Calculated properties

| formula | space group | case | theory | strain perpendicular to the (0001) plane [%] |
|---|---|---|---|---|
| MgZnSn2O6 | #146 | -2% biaxial strain in the (0001) plane | DFT (PBEsol) | 1.737 |
| B2NP | #160 | -2% biaxial strain in the (0001) plane | DFT-LDA | 0.602 |
| Ti3C2Si | P63/mmc | +3% biaxial strain in the (0001) plane | DFT (PBE) | -1.620 |
| Ge2SbGaTe5 | #156 | +3% biaxial strain in the (0001) plane | rev-vdW-DF2 | -3.724 |
| Ge2Y2Te5 | #164 | +0.75% biaxial strain in the (0001) plane | rVV10 | -0.565 |
| NbW2MoS8 | #156 | +1% biaxial strain in the (0001) plane | PBE+D3(BJ) | -0.289 |
| ZrNbCN | R3m | +2% biaxial strain in the (0001) plane | DFT (PBEsol) | -1.474 |
| MgZnO2 | #166 | +1% biaxial strain in the (0001) plane | DFT (PBE) | -0.571 |
| TiCrC2 | #166 | +1.5% biaxial strain in the (0001) plane | DFT (PBEsol) | -0.934 |
| InGa3Al2N6 | #156 | +0.75% biaxial strain in the (0001) plane | DFT (PBE) | -0.370 |
| GeSi5C5Sn | #156 | -1% biaxial strain in the (0001) plane | DFT (PBE) | 0.357 |
| Sc5In2N7 | #166 | +1.5% biaxial strain in the (0001) plane | DFT (PBE) | -0.715 |